Simulation summary

r²SCAN+rVV10 run on Rb3Ag2CdCl9 in P-3m1 finished: ρλ figure of merit along the worst transport axis = 87.7 ×10⁻¹⁶ Ω m²
r2SCAN run on tetragonal PdPtGa₄ in P4/mmm, tetragonal finished: incompressibility = 122 GPa
r2SCAN run on orthorhombic ordered SrGe₁.₅Si₀.₅ in Fmmm, orthorhombic finished: orbital-resolved DOS at EF for Sr 4d (eV⁻¹ per Sr atom) = 0.27, orbital-resolved DOS at EF for Ge 4s (eV⁻¹ per Ge atom) = 0.095, orbital-resolved DOS at EF for Ge 4p (eV⁻¹ per Ge atom) = 0.29, orbital-resolved DOS at EF for Si 3p (eV⁻¹ per Si atom) = 0.29
r²SCAN+U run on orthorhombic NiGaAlO₄ in Imma, orthorhombic finished: incompressibility = 219 GPa
r2SCAN run on tetragonal ordered Ba₀.₀₆₂₅Sr₀.₇₅Ca₀.₁₈₇₅ in P4/mmm, tetragonal finished: bulk modulus B = 12.1 GPa
r²SCAN+rVV10 run on rhombohedral LaIn₂GaI₆ in R3, rhombohedral finished: formation energy = -0.90 eV per atom
r2SCAN run on Sr3P3O10Cl in Pnma finished: electron effective mass = 0.48 m_0
r2SCAN run on monoclinic La₅Zn₂In₅ in C2/m, monoclinic finished: spectral extent of optical hyperbolicity = 0.00 eV, average interband ε₂ between 800 and 2500 nm = 38
r²SCAN+rVV10 run on monoclinic Tl₂CeNp₂S₆ in C2/m, monoclinic finished: cell volume per atom = 29.0 A^3/atom
r²SCAN shifted to the HSE06 gap run on orthorhombic CsCuBeS₂ in Cmme, orthorhombic finished: long-wavelength index of refraction = 2.14, high-frequency dielectric constant ε∞ = 4.57, real refractive index (589 nm) = 2.23, long-wavelength birefringence = 0.156, birefringence at a wavelength of 589 nm = 0.228, reciprocal dispersive power = 15
r2SCAN run on monoclinic ordered Hf₀.₅Ti₀.₅RhSb in Pm, monoclinic finished: mean Bader atomic volume of hafnium = 14.5 Å^3, mean Bader atomic volume of titanium = 11.3 Å^3, mean Bader atomic volume of rhodium = 21.6 Å^3, mean Bader atomic volume of antimony = 24.7 Å^3
HSE06 run on trigonal YHgTc₂O₈ in P-3m1, trigonal finished: calculated energy band gap = 0.00 eV